Computed values

At the r2SCAN-D4//ωB97X-D3(BJ) level, the process e⁻ + BH(PH3) → BH⁻ + PH3 (DEA, gas phase) (remark: not checked against measurements) shows a thermochemical onset at 0 K of 1.08 eV.